Simulation summary

| Formula | Space group | Theory | Formation energy [eV/atom] |
|---|---|---|---|
| HfBe2 | P6_3/mmc | r²SCAN | -0.10 |